Computed values

Task: estimate the WC result for CuMo7 (P4/mmm).
Answer: density of states within about 0.2 eV of the Fermi energy 0.875 states/eV per atom

Task: estimate the r²SCAN result for NiAuCo3In (P-6m2).
Answer: density of states within about 0.2 eV of the Fermi energy 0.647 states/eV per atom, spin polarisation near the Fermi level -46.91 % and maximum site-projected spin moment 2.004 μB

Task: estimate the LDA result for Co2Ag3Ir3 (Amm2).
Answer: density of states within about 0.2 eV of the Fermi energy 1.291 states/eV per atom, spin polarisation near the Fermi level -15.85 % and maximum site-projected spin moment 0.966 μB

Q: What does rev-vdW-DF2 give for CuSnOS (P4/nmm) (with the lattice vectors of CuGeOS)?
A: The density of states within about 0.2 eV of the Fermi energy is 0.412 states/eV per atom.